Calculated properties

Compound, Functional, Remark, Result
a-La₀.₅₄Hf₀.₄₆O₁.₃₇N₀.₂₄, r2SCAN+rVV10, a learned potential made the glass, density 7.679 g/cm³; Young's modulus 100 GPa; mean coordination of the cations 6.32; mean bond length 2.329 Å; formation energy -3.41 eV/atom
"a-Ta₂O₅-PbO (33.3 mol% PbO, balance Ta₂O₅)", r2SCAN, a learned potential made the glass, static dielectric constant 21.1
a-Se₆₄Ge₁₅Te₁₄As₇, r2SCAN+rVV10, a learned potential made the glass, density 4.449 g/cm³; Young's modulus 15.0 GPa; mean coordination 2.38; mean bond length 2.436 Å; formation energy -0.0717 eV/atom
a-Se₅₄.₃Te₂₆.₇Si₁₉, r2SCAN+D3, a learned potential made the glass, calculated gap without tail states 1.47 eV
a-Hf₀.₆₂Si₀.₂₅Zr₀.₁₃O₀.₈₆N₀.₇₆, r2SCAN+rVV10, a learned potential made the glass, density 7.732 g/cm³; Young's modulus 154 GPa; mean coordination of the cations 5.45; mean bond length 2.062 Å; formation energy -2.55 eV/atom
amorphous As27Ge18Si13Se42, r2SCAN+D3, a learned potential made the glass, calculated gap without tail states 1.62 eV
"a-Al₂O₃-HfO₂-SiO₂ (35.8 mol% SiO₂ and 23.5 mol% Al₂O₃, balance HfO₂)", r2SCAN with HSE06's shift, a learned potential made the glass, calculated Tauc gap 5.93 eV; refractive index at 633 nm 1.769
amorphous As44Ge25Se31, r2SCAN, a learned potential made the glass, static dielectric constant 13.7
"a-Al₂O₃-ZrO₂-SiO₂ (30.8 mol% ZrO₂ and 29.4 mol% SiO₂, balance Al₂O₃)", r2SCAN+rVV10, a learned potential made the glass, density 3.586 g/cm³; Young's modulus 128 GPa; mean coordination of the cations 4.89; mean bond length 1.877 Å; formation energy -3.24 eV/atom
amorphous Ge12S59Se29, r2SCAN, a learned potential made the glass, static dielectric constant 5.71
amorphous In70Sn19Mg11 oxide, r2SCAN+rVV10, a learned potential made the glass, density 6.619 g/cm³; Young's modulus 125 GPa; mean coordination of the cations 5.75; mean bond length 2.140 Å; formation energy -1.89 eV/atom
amorphous Y₂O₃/Al₂O₃-doped SiO₂ (10.7 mol% Y₂O₃ and 8.3 mol% Al₂O₃), HSE06, a learned potential made the glass, calculated gap with tail states 5.83 eV